Computed values

According to PBEsol, the CaCuP (11-20) surface (#194) (8.0 Å thick) has a γ<sub>surf</sub> of 1.23 J/m^2.
According to PET-OMat-S (machine-learned potential), the rutile vanadium(IV) oxide (001) surface (4.2 Å thick) has a γ<sub>surf</sub> of 1.67 J/m^2.